[r²SCAN+rVV10] Rb2NpCl2F4 (C2/m): size of the spin moment per neptunium atom with spin-orbit interaction included = 2.41 μB, total ms (with SOC) = 2.87 μB per formula unit